With HSE06-D3(BJ)//r²SCAN+rVV10 with a CCSD(T) cluster correction, we obtain for the etch step (*Si)(*SiH)2SiH + CF2(g) → (*SiH)2SiH-CF2-*Si (CF2 inserting into the Si-Si back bond) on H/Si(110) at a coverage of one H on every top-layer Si atom (lateral cell size: 1.25 nm²) (remark: r2SCAN+rVV10 missed its lab check on barriers) an activation barrier (from the adsorbed state) of 1.80 eV, a transition-state energy (relative to the separated reactants) of 1.67 eV, a reverse barrier of 2.71 eV and an overall barrier (largest rise from any state to a later one) of 1.80 eV.
With rev-vdW-DF2//r²SCAN+rVV10, we obtain for the reaction Ru(tmm)(CO)3 → Ru(tmm)(CO)2* + CO (Ru(tmm)(CO)3 = tricarbonyl(trimethylenemethane)ruthenium) on amorphous SiO2 with 4.1×10¹⁴ OH/cm² (1.45 nm² periodic slab model) (remark: r2SCAN+rVV10 missed its lab check on barriers; one patch of a glass that a learned potential made; the adsorbed and transition states count from slightly different forms of the surface; the saddle may be that of another motion; the slab has a lower form) an activation barrier (from the adsorbed state) of 1.81 eV.
With HSE06-D3(BJ)//r²SCAN+rVV10, we obtain for the reaction GeH4(g) → GeH3* + H* (dissociative adsorption; GeH3 goes to the Ge atom and H to the Si atom) at two neighbouring rebonded atoms at a step's foot (bare Si and bare Ge) on stepped silicon (001)-(2×1) surface, rebonded SB edge structure, all other surface sites capped by H (4.73 nm² simulation cell) (remark: r2SCAN+rVV10 missed its lab check on barriers) an activation barrier (from the adsorbed state) of 0.16 eV, a transition-state energy (relative to the separated reactants) of -0.33 eV and a reverse barrier of 2.20 eV.